Computed values

compound	space group	functional	calculated smallest direct gap [eV]
Rb4AuHCl2	#10	HSE06	3.454
Ba2LuSbO6	Fm-3m	HSE06	5.405